Simulation summary

| compound | symmetry | method | N(E_F) with SOC [per eV per atom] |
|---|---|---|---|
| Y2MgAu3Al4 | No. 115 | r2SCAN | 0.41 |